Computed values

[r²SCAN] Fe3C-type Pt3Si (010), terminated by Pt over PtSi: outward shift δz of outer Pt atoms with respect to mid-slab = -0.18 angstrom
[r²SCAN] BaCuScS3 (100) (Cmcm), terminated by BaCuScS3 over BaCuScS3: outward shift δz of outer Sc atoms with respect to mid-slab = -0.45 angstrom, outward shift δz of outer Ba atoms with respect to mid-slab = 0.11 angstrom, outward shift δz of outer Cu atoms with respect to mid-slab = -0.29 angstrom
[r²SCAN] Hf(SeO3)2 (P21/c), (10-2) surface, ending in half a plane of HfSe2 over O: outward shift δz of outer Hf atoms with respect to mid-slab = -1.20 angstrom
[r2SCAN+U] InCrO4 (112) (Cmcm), terminated by O over O, O, O and Cr: outward shift δz of outer O atoms with respect to mid-slab = 0.49 angstrom
[r²SCAN] CuCdAlS3 (010) (Cm), terminated by CuCdAlS3 over CuCdAlS3: outward shift δz of outer Cd atoms with respect to mid-slab = -0.35 angstrom, outward shift δz of outer Cu atoms with respect to mid-slab = -0.56 angstrom, outward shift δz of outer Al atoms with respect to mid-slab = -0.53 angstrom
[r²SCAN] Pd5SbAs (112) (P4/mmm), terminated by 2 Pd over PdSbAs: outward shift δz of outer Pd atoms with respect to mid-slab = -0.14 angstrom
[r²SCAN] Sc2Pt3Si2 (010) (Pbam), terminated by Sc over Si: outward shift δz of outer Sc atoms with respect to mid-slab = -0.19 angstrom
[r2SCAN+U] BaMn(PO4)F2 (010) (P21/c), terminated by O over Ba: outward shift δz of outer O atoms with respect to mid-slab = -0.05 angstrom
[r²SCAN] SrAs2O6 (10-10) (P-31m), terminated by half a layer of SrO2 over As: outward shift δz of outer O atoms with respect to mid-slab = 0.00 angstrom, outward shift δz of outer Sr atoms with respect to mid-slab = -0.09 angstrom
[r²SCAN] sanbornite (BaSi2O5), (210) facet, terminated by half a layer of O over O and Ba: outward shift δz of outer O atoms with respect to mid-slab = -0.10 angstrom
[r2SCAN+rVV10] Bi2Se (P-3m1), (01-12) surface, ending in Bi over Bi and Se: outward shift δz of outer Bi atoms with respect to mid-slab = -0.35 angstrom
[r²SCAN] TeOF2 (001) (P21), terminated by F over Te: outward shift δz of outer F atoms with respect to mid-slab = 0.06 angstrom
[r²SCAN] Ga4AsP3 (100) (P-43m), terminated by half a layer of AsP over 2 Ga: outward shift δz of outer As atoms with respect to mid-slab = 0.11 angstrom, outward shift δz of outer P atoms with respect to mid-slab = -0.02 angstrom
[r2SCAN+rVV10] BaAg4Te3 (102) (P4/mmm), terminated by Ag over AgTe: outward shift δz of outer Ag atoms with respect to mid-slab = -2.37 angstrom
[r2SCAN+rVV10] In4Sb3As (100) (P-43m), terminated by half a layer of Sb over 2 In: outward shift δz of outer Sb atoms with respect to mid-slab = 0.08 angstrom
[r2SCAN+rVV10] C12H12Cl4Cu2N6 (C2/c), (11-1) surface, ending in H (out of 3 H) over 2 H (out of 3 H) and 2 H: outward shift δz of outer H atoms with respect to mid-slab = -0.38 angstrom